DFT results

DFT (r2SCAN) predicts that a (211)-oriented surface of Ru$_{2}$HfSc (Fm$\bar{3}$m) has a surface energy of 2.55 J/m2. DFT (r2SCAN) gives a (111)-oriented surface of AlNi$_{2}$Li (Fm$\bar{3}$m) a surface energy of 1.68 J/m2. DFT (r2SCAN) gives the (011) surface of BeZn5P4 (Pmmn) a surface energy of 0.40 J/m2. r²SCAN+U gives a (20$\bar{1}$)-oriented surface of V$_{2}$NiO$_{6}$ (C2/m) a surface energy of 0.85 J/m2. DFT-PBEsol predicts that the (10-10) surface of ScCuSb (P63mc) has a surface energy of 1.21 J/m2. DFT (r2SCAN) gives a (10$\bar{1}$3)-oriented surface of BZT (Ta$_{2}$ZnBa$_{3}$O$_{9}$) a surface energy of 1.11 J/m2. r²SCAN+rVV10 gives the (121) surface of KBaCuTeO6 (Imm2) a surface energy of 0.65 J/m2. r²SCAN+U predicts that a (010)-oriented surface of Ta$_{2}$CuO$_{6}$ (Immm) (remark: may be polar) has a surface energy of 1.17 J/m2. DFT (r2SCAN) gives a (110)-oriented surface of Ru$_{2}$MnTa (Fm$\bar{3}$m) a surface energy of 2.57 J/m2. DFT (r2SCAN) gives a (310)-oriented surface of Zr$_{5}$Ge$_{2}$ (C2/c) a surface energy of 1.86 J/m2. DFT (r2SCAN) gives the (011) surface of SrGd11Cu3ThO24 (P1) (remark: may be polar) a surface energy of 1.11 J/m2. DFT (r2SCAN) predicts that a (0001)-oriented surface of BeMn$_{15}$Ca$_{7}$BaP$_{16}$ (P3m1) has a surface energy of 1.47 J/m2. r²SCAN+rVV10 predicts that a (001)-oriented surface of Au$_{2}$SiS$_{3}$ (P$\bar{1}$) has a surface energy of 0.31 J/m2. DFT (r2SCAN) gives a (001)-oriented surface of GaZnLuO$_{4}$ (P2/m) a surface energy of 0.65 J/m2. DFT (r2SCAN) gives the (10-17) surface of CrTiN2 (R-3m) a surface energy of 1.90 J/m2. DFT (r2SCAN) predicts that a (0001)-oriented surface of Zr$_{7}$Sc$_{8}$N$_{6}$ (R$\bar{3}$m) has a surface energy of 1.66 J/m2. r²SCAN+D4 predicts that the (10-1) surface of GeH2TeO6 (P1) (remark: may be polar) has a surface energy of 0.88 J/m2. DFT (r2SCAN) predicts that a (201)-oriented surface of ZnBa$_{3}$O$_{4}$ (Cmm2) has a surface energy of 0.47 J/m2. DFT (r2SCAN) gives a (113)-oriented surface of Al$_{2}$TiSi (P4$_{2}$/mmc) a surface energy of 1.47 J/m2. DFT (r2SCAN) predicts that a (112)-oriented surface of CoZrSi (Pnma) has a surface energy of 2.20 J/m2. DFT (r2SCAN) predicts that a (102)-oriented surface of AlFe$_{3}$N$_{4}$ (P$\bar{4}$m2) (remark: may be polar) has a surface energy of 1.83 J/m2. DFT (r2SCAN) predicts that the (10-1) surface of Ir2Ga (P2/m) has a surface energy of 1.78 J/m2. DFT (r2SCAN) gives the (110) surface of Na14Tl (P42/mnm) a surface energy of 0.24 J/m2. r²SCAN+rVV10 gives a (100)-oriented surface of CdK$_{2}$O$_{2}$ (Pbcn) a surface energy of 0.51 J/m2.